First-principles data

Crystal; Symmetry; Method; Average volume per atom [Å³ per atom]
KCaP; P4/nmm; r2SCAN; 27.0